gas-phase reaction HfCl3(NEtMe) → HfCl2(NEtMe) + Cl by a collision-limit estimate on ωB97M-V//PBE0-D3(BJ) (remark: not checked against measurements) -> log10 of an upper bound on the high-pressure rate constant in s⁻¹ (200 °C) -40.1, log10 of an upper bound on the high-pressure rate constant in s⁻¹ (300 °C) -30.1, log10 of an upper bound on the high-pressure rate constant in s⁻¹ (400 °C) -23.2
gas-phase reaction AlF3 + CH3OH → Al(CH3O)F2 + HF by collision-limit rate theory on r²SCAN-D4//ωB97X-D3(BJ) (remark: the same calculation in ωB97M-V missed its lab check on rates; no saddle was found, and the real rate may be far lower; the pair may be trapped as a complex) -> log10 of an upper bound on the rate constant in cm³ molecule⁻¹ s⁻¹ (100 °C, high-pressure limit) -15.1, log10 of an upper bound on the rate constant in cm³ molecule⁻¹ s⁻¹ (200 °C, high-pressure limit) -13.8, log10 of an upper bound on the rate constant in cm³ molecule⁻¹ s⁻¹ (300 °C, high-pressure limit) -13.0, log10 of an upper bound on the rate constant in cm³ molecule⁻¹ s⁻¹ (400 °C, high-pressure limit) -12.4
Mg (single atom) / free-standing pristine 1L 1T-HfS2 by r²SCAN+rVV10 (remark: this method missed its lab check; may not be converged) -> binding energy (at its deepest site, against the free atom, positive if bound) 1.48 eV, energy relative to the free atom (at the transition state for passing through) 2.59 eV, energy relative to bulk Mg (at its deepest site) 0.33 eV, energy relative to bulk Mg (at the transition state for passing through) 4.41 eV
CO-covered Ru(0001), lateral cell area: 1.02 nm² by r²SCAN+rVV10//rev-vdW-DF2 -> mean adsorption energy per adsorbate (negative if bound) (12.8 per nm²) -1.94 eV, mean adsorption energy per adsorbate (negative if bound) (15.7 per nm²) -1.63 eV
2×1-reconstructed clean Si(001), reaction SbH3(g) → SbH2* + H* (dissociative adsorption) at the two atoms of one dimer (bare Si and bare Si), lateral cell area of 2.36 nm² by transition-state theory on HSE06-D3(BJ)//r²SCAN+rVV10 (remark: r2SCAN+rVV10 missed its lab check on barriers; a lower path may exist) -> log10 of the rate constant of crossing the barrier in s⁻¹ (from the adsorbed state, 400 °C) 8.5, log10 of the rate constant of crossing the barrier in s⁻¹ (from the adsorbed state, 600 °C) 9.4, log10 of the rate constant of crossing the barrier in s⁻¹ (from the adsorbed state, 800 °C) 10.0, log10 of the rate constant of crossing the barrier in s⁻¹ (from the adsorbed state, 1000 °C) 10.4
the reaction SiH2Cl2* → SiHCl2* + H* on Ni-terminated δ-Ni2Si(100) (axes b < a < c) by rev-vdW-DF2 (remark: not checked against measurements) -> reaction energy (each species adsorbed separately) -0.21 eV
gas-phase reaction TiCp(OMe)3 + H2 → TiH(OMe)3 + CpH by CCSD(T)//PBE0-D3(BJ) (remark: not checked against measurements) -> activation enthalpy at 298 K (one step, from separated reactants) 207.5 kJ/mol
single F dopant replacing a host atom 4.4 Å under the Mo(110) surface, F moves off-site on relaxation by rev-vdW-DF2 -> height of F above the clean surface's top atoms -4.41 Å, displacement of F from the lattice site 1.07 Å, distance from F to the nearest Mo 2.20 Å, Bader charge of F -0.78 e, largest displacement of a host atom 0.12 Å